Simulation summary

With LAK, we obtain for NiFe₂ (space group Fm3̄m, #225) a total magnetic moment per atom of 2.29 μB per atom.

Calculations on CaGeS2 (space group R-3m) with GGA-PBE yield an electron effective mass of 0.29 m_e.

With PBE0@PBE, we obtain for Mo₄SSe₇ (space group Cm, #8) a theoretical electronic band gap of 1.82 eV.

Calculations on ScNbO₄ (space group P4̄m2, #115) (at 6 gigapascals) with GLLB-SC (remark: doubtful) yield an electron effective mass of 0.93 m_e.

Calculations on TlGeN2 (space group P63/mmc) with MACE-MPA-0 (machine-learned potential) yield a cell volume per atom of 17.0 Å^3/atom.

With LDA (VWN), we obtain for Mo₂SSe₃ (space group P3m1, #156) a theoretical electronic band gap of 0.72 eV.

Calculations on FeAl₂F₉ (space group P3̄m1, #164) (+2% biaxial strain parallel to (0001)) with GGA-PBE yield a total magnetic moment per atom of 0.42 μB per atom.

Calculations on CdMg2ZnS3Se (space group Cm) (-2.4% biaxial strain in the (001) plane) with r²SCAN yield a lattice parameter a of 7.911 angstrom, a b lattice parameter of 7.902 angstrom, a unit cell dimension c of 5.859 angstrom, a calculated density of 3.641 g/cm³, an average nearest-neighbor distance of 2.408 angstrom and a shortest S–neighbor distance in the first coordination shell of 2.353 angstrom.

Calculations on Pt₂NBr (space group P4̄m2, #115) with optB88-vdW yield a lowest Γ-point phonon frequency excluding acoustic modes (imaginary reported as negative) of 90.81 1/cm.

With LDA, we obtain for Cd5S4Se (space group I4/mmm) a cell volume per atom of 19.7 Å^3/atom.

With GGA-PBE, we obtain for Ta₃Nb₃Ru₂C₄ (space group P3̄m1, #164) a lattice parameter a of 3.127 angstrom, a unit cell dimension c of 18.59 angstrom, a calculated density of 11.31 g/cm³, an average nearest-neighbor distance of 2.280 angstrom, a shortest Ru–neighbor distance in the first coordination shell of 2.750 angstrom and a maximum distance from Ru to its first-shell neighbors of 3.127 angstrom.

Calculations on MnFe2Pt (space group Pmm2) with LDA yield a total magnetic moment per atom of 2.24 μB per atom.